DFT results

Crystal, Space group, Case, Functional, Remark, Result
RuSi, Pm-3m, "vacancy-mediated Pd diffusion, replacing silicon, with a silicon-site vacancy as its partner", r²SCAN, -, Bader charge of Pd in the lowest-energy configuration -0.23 e; magnetic moment of Pd in the lowest-energy state 0 Bohr magnetons; relaxation volume in the lowest-energy state -2.1 Å3; shortest Pd-Ru distance in the lowest-energy state 2.59 Å; shortest Pd-Si distance in the lowest-energy state 2.87 Å
bare Pd(111), -, "surface Pd atom (bonded to 9 Pd, and to 2 C of the adsorbate; 0.1 Å above the adsorbate-free surface's top heavy atom; one of 2 alike) beside intact adsorbed aniline, coverage 0.95 per nm²", r2SCAN on r2SCAN+rVV10 geometries, -, "Bader effective charge of palladium in the ground state 0.07 e; QTAIM charge of Pd in the presence of the core hole, including the hole's charge 0.24 e; max–min spread in initial-state Pd 3d5/2 chemical shifts among like atoms 0.08 eV"
ZrB2, P6/mmm, migration of the Pd interstitial, r²SCAN, -, q_Bader(Pd) at the transition state -0.75 e; magnetic moment of Pd at the transition state 0 Bohr magnetons; relaxation volume at the saddle point 26.1 Å3; shortest Pd-B interatomic distance at the saddle point 1.91 Å; shortest Pd-Zr interatomic distance at the saddle point 2.26 Å
interstitially incorporated Pd in amorphous Ta50C25N25, -, "initially placed in the largest voids and relaxed, averaged over sites", r²SCAN, a learned potential made the glass, electrons lost by Pd at the lowest-barrier hop's transition state (Bader analysis) -0.29 e; Bader volume of Pd at the saddle point of the lowest-barrier hop 17.2 Å3; local moment on the Pd atom at the top of the lowest migration barrier 0 Bohr magnetons; distance between Pd and the closest neighboring atom at the saddle point of the lowest-barrier jump 2.17 Å
an extra Pd atom in amorphous W2C, -, "relaxed from the largest voids, mean over sites", r²SCAN, a learned potential made the glass, electrons lost by Pd at the lowest-barrier hop's transition state (Bader analysis) -0.48 e; Bader volume of Pd at the saddle point of the lowest-barrier hop 16.2 Å3; local moment on the Pd atom at the top of the lowest migration barrier 0 Bohr magnetons; distance between Pd and the closest neighboring atom at the saddle point of the lowest-barrier jump 2.25 Å
W2N, I4_1/amd, migration of the Pd interstitial, r²SCAN, -, q_Bader(Pd) at the transition state -0.72 e; magnetic moment of Pd at the transition state 0 Bohr magnetons; relaxation volume at the saddle point 28.8 Å3; shortest Pd-W interatomic distance at the saddle point 2.25 Å; shortest Pd-N interatomic distance at the saddle point 2.45 Å
TaB2, P6/mmm, "Pd migration by the vacancy mechanism, on Ta's site, paired with a vacancy of Ta", r²SCAN, -, Bader charge of Pd in the lowest-energy configuration -0.09 e; magnetic moment of Pd in the lowest-energy state 0 Bohr magnetons; relaxation volume in the lowest-energy state -1.1 Å3; shortest Pd-B distance in the lowest-energy state 2.11 Å